| crystal | symmetry | method | remark | result |
|---|---|---|---|---|
| Pb6SSe3Te2 | Pmm2, #25 | MS2 | - | directional harmonic mean hole mass ⟨1/m_h*⟩⁻¹ 0.116 m0 |
| Cd3LiRbO4 | Cm, #8 | LDA | - | directional harmonic mean hole mass ⟨1/m_h*⟩⁻¹ 0.685 m0 |
| AlB2P2Sb | P3m1 | PBEsol | doubtful: the gap is so narrow that the bands may be inverted | directional harmonic mean hole mass ⟨1/m_h*⟩⁻¹ 0.284 m0 |
| Zn3MgSTe2Se | Pmm2, #25 | r2SCAN | - | directional harmonic mean hole mass ⟨1/m_h*⟩⁻¹ 0.346 m0; ω_max(Γ) of the simulation cell 294.5 cm-1; MgZn3SSe3–MgZn3STe3 mixing energy (Pmm2 endmembers as reference) 6.895 meV per atom |
| Mg6SeS5 | P-62m, #189 | LDA | - | directional harmonic mean hole mass ⟨1/m_h*⟩⁻¹ 0.532 m0 |
| InHgRbBr6 | P312, #149 | r2SCAN | doubtful | directional harmonic mean hole mass ⟨1/m_h*⟩⁻¹ 3.117 m0 |
| Zr3Mg2O8 | C2/m, #12 | HSE06 | doubtful | directional harmonic mean hole mass ⟨1/m_h*⟩⁻¹ 1.746 m0 |
| LiZrRuP | F-43m | SCAN+rVV10 | - | directional harmonic mean hole mass ⟨1/m_h*⟩⁻¹ 0.625 m0 |
| Al5In3P6As2 | R3m, #160 | r2SCAN | - | directional harmonic mean hole mass ⟨1/m_h*⟩⁻¹ 0.316 m0 |
| Al2GaAs3 | Cmc21, #36 | r2SCAN | - | directional harmonic mean hole mass ⟨1/m_h*⟩⁻¹ 0.267 m0 |
| Li2RbCsBr2Cl2 | Amm2, #38 | PBEsol | doubtful | directional harmonic mean hole mass ⟨1/m_h*⟩⁻¹ 2.391 m0 |
| ordered InSe0.5S0.5 | R3m, #160 | r2SCAN+D3(BJ) | - | directional harmonic mean hole mass ⟨1/m_h*⟩⁻¹ 0.303 m0 |
| TiZrMgO5 | Cmc21, #36 | PBEsol | doubtful | directional harmonic mean hole mass ⟨1/m_h*⟩⁻¹ 1.140 m0 |
| Li2SiF6 | P-31m | SCAN | doubtful | directional harmonic mean hole mass ⟨1/m_h*⟩⁻¹ 6.451 m0 |
| GeIBr2 | C2/m, #12 | r2SCAN+D3(BJ) | - | directional harmonic mean hole mass ⟨1/m_h*⟩⁻¹ 2.176 m0 |
| In2Ba2O5 | P21/c, #14 | LDA | - | directional harmonic mean hole mass ⟨1/m_h*⟩⁻¹ 1.862 m0 |
| Zn3HgMg2Se6 | P3m1, #156 | r2SCAN-L | - | directional harmonic mean hole mass ⟨1/m_h*⟩⁻¹ 0.360 m0 |
| In2Al2P3Sb | Cm | PBEsol | - | directional harmonic mean hole mass ⟨1/m_h*⟩⁻¹ 0.194 m0 |
| ZnPbCs2F6 | Fm-3m, #225 | TASK | - | directional harmonic mean hole mass ⟨1/m_h*⟩⁻¹ 0.875 m0 |
| CdZn2Mg2S2Te3 | Cm, #8 | LDA | - | directional harmonic mean hole mass ⟨1/m_h*⟩⁻¹ 0.445 m0 |
| SrBaNBr | R3m, #160 | LDA | doubtful | directional harmonic mean hole mass ⟨1/m_h*⟩⁻¹ 5.999 m0 |
| Ca2ScNbO6 | Fm-3m | r2SCAN | doubtful | directional harmonic mean hole mass ⟨1/m_h*⟩⁻¹ 1.298 m0 |
| ordered PtAs0.5P1.5 | P21, #4 | r2SCAN | - | directional harmonic mean hole mass ⟨1/m_h*⟩⁻¹ 0.212 m0; ω_max(Γ) of the simulation cell 479.8 cm-1 |
| Cu3YLa2O6 | C2/m, #12 | r2SCAN | doubtful | directional harmonic mean hole mass ⟨1/m_h*⟩⁻¹ 2.051 m0 |
| Pb2SrF6 | Immm, #71 | N12 | doubtful | directional harmonic mean hole mass ⟨1/m_h*⟩⁻¹ 3.208 m0 |
| WCaSe4 | I41/a, #88 | r2SCAN | - | directional harmonic mean hole mass ⟨1/m_h*⟩⁻¹ 1.043 m0 |
| VCu2KO4 | I-42m, #121 | SOGGA11 | - | directional harmonic mean hole mass ⟨1/m_h*⟩⁻¹ 1.288 m0 |
| TeAsCl | P63mc, #186 | GAM | - | directional harmonic mean hole mass ⟨1/m_h*⟩⁻¹ 0.853 m0 |
| BiYNa2Te3Se | Pm, #6 | r2SCAN+D3(BJ)-ATM | - | directional harmonic mean hole mass ⟨1/m_h*⟩⁻¹ 0.641 m0; Na2YBiSe4–Na2YBiTe4 mixing energy (P2/m endmembers as reference) 5.374 meV per atom |
| LiAgAlGaS4 | I-4 | vdW-DF2 | - | directional harmonic mean hole mass ⟨1/m_h*⟩⁻¹ 1.279 m0; Hill-averaged shear modulus G_H 21.65 GPa; polycrystalline Young's modulus (Hill) 56.63 GPa; ω_max(Γ) of the simulation cell 412.7 cm-1; LiAgAl2S4–LiAgGa2S4 mixing energy (I-42m endmembers as reference) 0.663 meV per atom; Poisson's ratio (Hill) 0.308 |
| HfSnPtS6 | P3m1 | r2SCAN | - | directional harmonic mean hole mass ⟨1/m_h*⟩⁻¹ 1.357 m0 |
| TiZrS4Br4 | C2, #5 | r2SCAN+D3(BJ)-ATM | - | directional harmonic mean hole mass ⟨1/m_h*⟩⁻¹ 2.772 m0; ω_max(Γ) of the simulation cell 574.7 cm-1; ZrS2Br2–TiS2Br2 mixing energy (C2/m endmembers as reference) 5.215 meV per atom |